At the rSCAN level, Ti2PbBaO6 [R3m, rhombohedral] (remark: doubtful: it includes the strain energy of another functional's geometry) shows a mixing energy relative to BaTiO3 and PbTiO3 in the R3m structure of 2.633 meV per atom.